First-principles data

crystal	symmetry	system	functional	remark	result
orthorhombic ordered Ga₀.₂Al₀.₈Sb	No. 44	-	r2SCAN+rVV10	-	Ga phonon band center 162 cm⁻¹; Al phonon band center 280 cm⁻¹; Sb phonon band center 123 cm⁻¹
trigonal O₆SrTeTi	No. 149	hole carriers	HSE06 + SOC	The holes are so heavy that they may hop rather than move in bands, which the calculation assumes	Seebeck coefficient S at T = 900 K and doping concentration 1e+18 cm⁻³ 860 μV/K; Seebeck coefficient S at T = 900 K and doping concentration 1e+19 cm⁻³ 662 μV/K; Seebeck coefficient S at T = 900 K and doping concentration 1e+20 cm⁻³ 463 μV/K; Seebeck coefficient S at T = 900 K and doping concentration 1e+21 cm⁻³ 265 μV/K
monoclinic BaF₁₀Te₂	No. 15	negative charge carriers (e⁻)	r2SCAN + SOC	-	Seebeck coefficient S at T = 900 K and doping concentration 1e+18 cm⁻³ -725 μV/K; Seebeck coefficient S at T = 900 K and doping concentration 1e+19 cm⁻³ -527 μV/K; Seebeck coefficient S at T = 900 K and doping concentration 1e+20 cm⁻³ -329 μV/K; Seebeck coefficient S at T = 900 K and doping concentration 1e+21 cm⁻³ -137 μV/K
orthorhombic ordered In₀.₅Al₀.₅N	No. 33	-	DFT-r2SCAN	-	In phonon band center 164 cm⁻¹; Al phonon band center 425 cm⁻¹; N phonon band center 566 cm⁻¹
Zn2V3O8	P1	-	r2SCAN+U	-	frequency of the highest phonon mode 805 cm⁻¹; frequency of the highest longitudinal optical (LO) mode at the Γ point 805 cm⁻¹; centroid of the phonon DOS 381 cm⁻¹; equivalent Debye temperature for the first phonon frequency moment 732 K; largest frequency gap in the phonon band structure 8 cm⁻¹; phonon zero-point energy EZP 70.9 meV atom⁻¹
trigonal LaO₆SbSn	No. 149	-	DFT-r2SCAN	-	hole polaron binding energy (Fröhlich model) 391 meV; Fröhlich binding energy for electrons 124 meV
wurtz-kesterite CoLi₂S₄Sn	-	-	r2SCAN and PBEsol+U	signs depend on the cell's orientation	d11 coefficient -4.3 pC/N; d12 coefficient 2.1 pC/N; d13 coefficient 2.8 pC/N; d15 coefficient 2.7 pC/N; d24 coefficient -3.0 pC/N; d26 coefficient 6.7 pC/N
monoclinic Ag₂As₂HfO₆	No. 12	negative charge carriers (e⁻)	HSE06 + SOC	-	Seebeck coefficient S at room temperature and doping concentration 1e+18 cm⁻³ -420 μV/K; Seebeck coefficient S at room temperature and doping concentration 1e+19 cm⁻³ -228 μV/K; Seebeck coefficient S at room temperature and doping concentration 1e+20 cm⁻³ -78 μV/K; Seebeck coefficient S at room temperature and doping concentration 1e+21 cm⁻³ -24 μV/K
PdP3	Im-3	-	DFT-r2SCAN	-	frequency of the highest phonon mode 459 cm⁻¹; centroid of the phonon DOS 262 cm⁻¹; equivalent Debye temperature for the first phonon frequency moment 503 K; largest frequency gap in the phonon band structure 31 cm⁻¹; phonon zero-point energy EZP 48.8 meV atom⁻¹; cV(298 K) 0.432 J g⁻¹ K⁻¹
monoclinic AlCl₄	No. 12	-	r2SCAN+rVV10	-	mean on-site force constant Φii of Al 175 N/m; mean on-site force constant Φii of Cl 108 N/m
tetragonal Ag₂MgS₄Sn	No. 82	-	DFT-r2SCAN	-	nearest-neighbour Sn–S distance 2.41 Å; nearest-neighbour Mg–S distance 2.45 Å; nearest-neighbour Ag–S distance 2.55 Å
BiPtSbO6	P-31c	at 300 K	DFT-r2SCAN	-	cutoff frequency for 50% of the phonon heat transport 58 cm⁻¹; cutoff frequency for 90% of the phonon heat transport 161 cm⁻¹
rhombohedral F₆GaV	No. 148	-	r2SCAN+U	-	√⟨u²⟩ per Cartesian component for Ga at 0 K 0.037 Å; √⟨u²⟩ per Cartesian component for V at 0 K 0.038 Å; √⟨u²⟩ per Cartesian component for F at 0 K 0.061 Å
trigonal CoO₆Sb₂	No. 162	for T = 300 K	r2SCAN+U	-	cutoff frequency for 50% of the phonon heat transport 82 cm⁻¹; cutoff frequency for 90% of the phonon heat transport 262 cm⁻¹
rhombohedral AgIn₄SbSe₈	No. 160	for T = 300 K	r2SCAN+rVV10	-	size of cubic forces relative to harmonic forces in per cent for classical thermal motion 22; percentage contribution of four-phonon processes to the scattering of heat-carrying phonons 13; off-diagonal contribution to lattice thermal conductivity in percent 20
trigonal O₆SrWZr	No. 163	for T = 300 K	DFT-r2SCAN	-	lattice thermal conductivity (κl) along [100] 3.8 W/m-K; lattice thermal conductivity κl in the b direction 3.8 W/m-K; c-axis lattice thermal conductivity 2.3 W/m-K